Crystal  Space group  Case  Functional  Remark  Substitution energy [eV]
PdTa₂S₆  C2/m  point defect W_Ta, on 1 of 6 sublattice sites  MS1  doubtful: it includes the strain energy of another functional's geometry  1.85
C38-type manganese aluminum germanide  -  point defect Si_Ge, on 1 of 8 sublattice sites  optPBE-vdW  doubtful: it includes the strain energy of another functional's geometry  -0.24
Ti2InN  P63/mmc  Na substituting for In, 1 in 8  PET-OMat-S (machine-learned potential)  -  1.57
PtRhV₆  Pm3̄  point defect Co_Rh, on 1 of 4 sublattice sites  MS0  doubtful: it includes the strain energy of another functional's geometry  0.91